DFT results

AgAuC2N2S2 (Pmn21) / HISS / electron effective mass 0.69 mₑ
Pb2Hg2Se3Te (P3m1) / TASK / electron effective mass 0.20 mₑ
ClPbTeTl (R3m) / WC / electron effective mass 0.21 mₑ
CORu2 (R3m) / r²SCAN (remark: doubtful: the gap is so narrow that the bands may be inverted) / electron effective mass 0.63 mₑ
scandium gallium aluminum oxide ScGa2AlO6 (C2/m) / r²SCAN / electron effective mass 0.37 mₑ
Br2Hf2HgI2 (C2/m) / DFT-LDA / electron effective mass 0.37 mₑ
Ga4S4SeTe (Imm2) / GGA-PBEsol / electron effective mass 0.41 mₑ
scandium indium yttrium nitride Sc3In3YN7 (R3m) / HSE / electron effective mass 0.66 mₑ
AsBa2SbZn (P2_1/m) / r²SCAN (remark: doubtful) / electron effective mass 0.27 mₑ
potassium sodium zinc sulfide KNaZnS2 (C2/c) / optPBE-vdW / electron effective mass 0.28 mₑ
BaHOI (P63mc) / PBEsol+D3(BJ) / electron effective mass 0.34 mₑ
ZnCdHg2S4 (I-4) / GLLB-SC / electron effective mass 0.11 mₑ